compound, case, method, remark, result
O vacancy near the SiO2 interface on the polar faces of 4H-SiC (model 3), "0.6 Å into the amorphous SiO2 from interface 2, the C face, (000-1), of 4H-SiC against SiO2, total charge 0, reaction: Si-C + H2O → Si-OH + H-C", HSE, one path at one site in one model; the bonds that change differ from those named; may include a change elsewhere in the stack; not checked against measurements, energy of the initial state relative to the neutral site alone and H2O in the gas -0.09 eV; energy of the transition state relative to the neutral site alone and H2O in the gas 2.95 eV; energy of the final state relative to the neutral site alone and H2O in the gas -0.17 eV
regular Zr-O bond near the Hf0.5Zr0.5O2(100) (orthorhombic)/SiO2 (amorphous) interface, "0.6 Å into the orthorhombic Hf0.5Zr0.5O2 from interface 1, total charge 0, reaction: Zr-O + H2O → Zr-OH + H-O", RPBE, one path at one site in one model; not checked against measurements, energy of the initial state relative to the neutral site alone and H2O in the gas 1.07 eV; energy of the final state relative to the neutral site alone and H2O in the gas 0.75 eV
"near-interface Al-O bond (regular, non-defective) in the Al2O3/Si(001) stack", "1.8 Å into the amorphous Al2O3 from interface 1, the upper (001) face of Si against Al2O3, total charge 0, reaction: Al-O + H2O → Al-OH + H-O", RPBE, one path at one site in one model; an end point may not be fully relaxed; the path dips below its start; not checked against measurements, energy of the initial state relative to the neutral site alone and H2O in the gas 0.77 eV